DFT results

We ran r²SCAN+rVV10 on the reaction Al(CH3)2* + H* → AlCH3* + CH4(g) (elimination from an adsorbed fragment; the group's CH3 leaves with the other site's H) at two bonded surface atoms (Al-H and N-Al(CH3)2) on (10-10) face of AlN, otherwise bare (in-plane supercell area of 1.23 nm²) (remark: the saddle covers only a later part of the step; the surface rearranged as it relaxed) and found that its C-H distance at the transition state (a bond that the reaction forms) is 1.38 Å, its Al-C distance at the transition state (a bond that the reaction breaks) is 3.23 Å, its Al-H distance at the transition state (a bond that the reaction breaks) is 2.63 Å and its lower bound on the transition state's imaginary frequency is 1054 cm-1.

We ran r²SCAN+rVV10 on the reaction CH3* + H* → CH4(g) (recombinative desorption) at two top atoms that face each other across a trough (In-CH3 and Sb-H) on otherwise uncovered (110) surface of InSb (A = 1.80 nm² per surface cell) and found that its C-H distance at the transition state (a bond that the reaction forms) is 1.66 Å, its In-C distance at the transition state (a bond that the reaction breaks) is 2.39 Å, its Sb-H distance at the transition state (a bond that the reaction breaks) is 1.91 Å and its lower bound on the transition state's imaginary frequency is 1054 cm-1.